[r2SCAN-D4/SMD//B3LYP-D4 with no outer waters and a literature proton hydration energy] the aqueous equilibrium [Ti(OH)4(H2O)2] + HCO3⁻ + H⁺ ⇌ [Ti(HCO3)(OH)3(H2O)2] + H2O, ligand, in any protonation state: carbonate (remark: not checked against measurements, and ωB97M-V/SMD's mean absolute error on binding constants is 8.1 log units): log K at 25 °C = 9.5
[LC-ωPBE-D3(BJ)/SMD//B3LYP-D4 with no outer waters and a literature proton hydration energy] the aqueous equilibrium [Hf(OH)4(H2O)2] + Br⁻ + H⁺ ⇌ [HfBr(OH)3(H2O)2] + H2O (remark: not checked against measurements, and ωB97M-V/SMD's mean absolute error on binding constants is 8.1 log units): log K at 25 °C = 9.1
[ωB97M-V/C-PCM//B3LYP-D4 with no outer waters] reaction of [WOF3(OH)(H2O)] with HF in water to give [WOF4(H2O)] and H2O (remark: not checked against measurements, and ωB97M-V/SMD's mean absolute error on binding constants is 8.1 log units): log K at 25 °C = 1.7
[PBE0-D3(BJ)/SMD//B3LYP-D4 with no outer waters] [WO2(HPO4)(OH)2(H2O)]²⁻ + H3PO4 ⇌ [WO2(HPO4)(H2PO4)(OH)(H2O)]²⁻ + H2O in water, ligand, in any protonation state: phosphate (remark: not checked against measurements, and ωB97M-V/SMD's mean absolute error on binding constants is 8.1 log units): log K at 25 °C = 10.1
[PBE0-D3(BJ)/SMD//B3LYP-D4 with no outer waters] the aqueous equilibrium [SiO2(OH)2]²⁻ + C3H4O4 ⇌ [Si(C3H2O4)(OH)4]²⁻, ligand, in any protonation state: malonate (remark: not checked against measurements, and ωB97M-V/SMD's mean absolute error on binding constants is 8.1 log units): log K at 25 °C = 21.1
[LC-ωPBE-D3(BJ)/SMD//B3LYP-D4 with no outer waters] equilibrium in water between reactants [TaF5(OH)]⁻ + HF and products [TaF6]⁻ + H2O (remark: not checked against measurements, and ωB97M-V/SMD's mean absolute error on binding constants is 8.1 log units): log K at 25 °C = 7.8
[PBE0-D3(BJ)/SMD//B3LYP-D4 with no outer waters] reaction [WO2(OH)2(H2O)2] + C9H7NO ⇌ [WO2(C9H6NO)(OH)(H2O)] + 2 H2O in aqueous solution, ligand, in any protonation state: 8-hydroxyquinolinate (remark: not checked against measurements, and ωB97M-V/SMD's mean absolute error on binding constants is 8.1 log units): log K at 25 °C = 8.1
[PBE0-D3(BJ)/SMD//B3LYP-D4 with 12 explicit outer waters] reaction of [Hf(OH)4(H2O)2] with NH2OH in water to give [Hf(NH2O)(OH)3(H2O)2] and H2O, ligand, in any protonation state: hydroxylamine (remark: not checked against measurements, and ωB97M-V/SMD's mean absolute error on binding constants is 1.8 log units): log K at 25 °C = 6.0
[LC-ωPBE-D3(BJ)/SMD//B3LYP-D4 with no outer waters] equilibrium in water between reactants [MoO3(OH)]⁻ + C2H5NO2 and products [MoO3(C2H4NO2)]⁻ + H2O, ligand, in any protonation state: acetohydroxamate (remark: not checked against measurements, and ωB97M-V/SMD's mean absolute error on binding constants is 8.1 log units): log K at 25 °C = 2.1
[ωB97M-V/SMD//B3LYP-D4 with 12 explicit outer waters] reaction of [MoO2(C3H3O4)(OH)(H2O)] with C3H4O4 in water to give [MoO2(C3H3O4)2(H2O)] and H2O, ligand, in any protonation state: malonate (remark: not checked against measurements, and ωB97M-V/SMD's mean absolute error on binding constants is 1.8 log units; a species often fell apart among outer waters): log K at 25 °C = 1.0, standard Gibbs free energy change for the reaction at 25 °C = -5.9 kJ mol⁻¹
[r2SCAN-D4/SMD//B3LYP-D4 with 12 explicit outer waters] aqueous equilibrium [Ge(OH)5]⁻ + C6H8O7 ⇌ [Ge(C6H5O7)(OH)2(H2O)]⁻ + 2 H2O, ligand, in any protonation state: citrate (remark: not checked against measurements, and ωB97M-V/SMD's mean absolute error on binding constants is 1.8 log units): log K at 25 °C = 11.3
[ωB97M-V/SMD//B3LYP-D4 with 12 explicit outer waters plus a DLPNO-CCSD(T) correction found without them] reaction of [VO(OH)3] with H4SiO4 in water to give [VO(H3SiO4)(OH)2] and H2O, ligand, in any protonation state: silicate (remark: not checked against measurements, and ωB97M-V/SMD's mean absolute error on binding constants is 1.8 log units; a large T1 diagnostic): log K at 25 °C = 3.7
[r2SCAN-D4/SMD//B3LYP-D4 with no outer waters and a literature proton hydration energy] the aqueous equilibrium [GeCl2(OH)2(H2O)] + Cl⁻ + H⁺ ⇌ [GeCl3(OH)] + 2 H2O (remark: not checked against measurements, and ωB97M-V/SMD's mean absolute error on binding constants is 8.1 log units): log K at 25 °C = 5.4
[ωB97M-V/SMD//B3LYP-D4 with no outer waters] the aqueous equilibrium [Hf(OH)4(H2O)2] + C3H4O4 ⇌ [Hf(C3H2O4)(OH)2(H2O)3] + H2O, ligand, in any protonation state: malonate (remark: not checked against measurements, and ωB97M-V/SMD's mean absolute error on binding constants is 8.1 log units): log K at 25 °C = 9.3, standard Gibbs free energy change for the reaction at 25 °C = -52.8 kJ mol⁻¹
[LC-ωPBE-D3(BJ)/SMD//B3LYP-D4 with no outer waters] reaction of [Ge(OH)4] with C6H6O2 in water to give [Ge(C6H4O2)(OH)2(H2O)] and H2O, ligand, in any protonation state: catecholate (remark: not checked against measurements, and ωB97M-V/SMD's mean absolute error on binding constants is 8.1 log units): log K at 25 °C = -2.3
[LC-ωPBE-D3(BJ)/SMD//B3LYP-D4 with no outer waters] reaction of [Si(OH)4] with H4SiO4 in water to give [Si(H3SiO4)(OH)3] and H2O, ligand, in any protonation state: silicate (remark: not checked against measurements, and ωB97M-V/SMD's mean absolute error on binding constants is 8.1 log units): log K at 25 °C = 0.9
[PBE0-D3(BJ)/SMD//B3LYP-D4 with 12 explicit outer waters] aqueous equilibrium [GeF3(OH)2]⁻ + HF ⇌ [GeF4(OH)(H2O)]⁻ (remark: not checked against measurements, and ωB97M-V/SMD's mean absolute error on binding constants is 1.8 log units): log K at 25 °C = 3.2
[ωB97M-V/SMD//B3LYP-D4 with 12 explicit outer waters plus a DLPNO-CCSD(T) correction found without them] the aqueous equilibrium [VO2(H2O)4]⁺ + C6H6O2 ⇌ [VO(C6H5O2)(OH)(H2O)2]⁺ + 2 H2O, ligand, in any protonation state: catecholate (remark: not checked against measurements, and ωB97M-V/SMD's mean absolute error on binding constants is 1.8 log units): log K at 25 °C = -2.8
[r2SCAN-D4/SMD//B3LYP-D4 with no outer waters and a literature proton hydration energy] addition of H⁺ and CH3O3S⁻ to [Ti(OH)4(H2O)2](aq) with loss of H2O to produce [Ti(CH3O3S)(OH)3(H2O)2](aq), ligand, in any protonation state: methanesulfonate (remark: not checked against measurements, and ωB97M-V/SMD's mean absolute error on binding constants is 8.1 log units): log K at 25 °C = 6.2
[ωB97M-V/SMD//B3LYP-D4 with no outer waters] formation of [Zr(O2)2(H2O)4] from [Zr(O2)(OH)2(H2O)2] and H2O2 in aqueous solution, ligand, in any protonation state: peroxide (remark: not checked against measurements, and ωB97M-V/SMD's mean absolute error on binding constants is 8.1 log units): log K at 25 °C = 1.4, standard Gibbs free energy change for the reaction at 25 °C = -7.8 kJ mol⁻¹
[ωB97M-V/SMD//B3LYP-D4 with 12 explicit outer waters plus a DLPNO-CCSD(T) correction found without them] formation of [AsCl2(OH)] and H2O from [AsCl(OH)2], Cl⁻ and H⁺ in aqueous solution (remark: not checked against measurements, and ωB97M-V/SMD's mean absolute error on binding constants is 1.8 log units): log K at 25 °C = -3.8
[LC-ωPBE-D3(BJ)/SMD//B3LYP-D4 with no outer waters] the aqueous equilibrium [CrO3(OH)]⁻ + HF ⇌ [CrO3F]⁻ + H2O (remark: not checked against measurements, and ωB97M-V/SMD's mean absolute error on binding constants is 8.1 log units): log K at 25 °C = 6.0
[ωB97M-V/C-PCM//B3LYP-D4 with no outer waters and a literature proton hydration energy] aqueous equilibrium [Sb(OH)3] + HSO4⁻ + H⁺ ⇌ [Sb(SO4)(OH)(H2O)2], ligand, in any protonation state: sulfate (remark: not checked against measurements, and ωB97M-V/SMD's mean absolute error on binding constants is 8.1 log units): log K at 25 °C = -6.9
[r2SCAN-D4/SMD//B3LYP-D4 with no outer waters] the aqueous equilibrium [MoO3F(H2O)]⁻ + HF ⇌ [MoO2F2(OH)]⁻ + H2O (remark: not checked against measurements, and ωB97M-V/SMD's mean absolute error on binding constants is 8.1 log units): log K at 25 °C = 6.0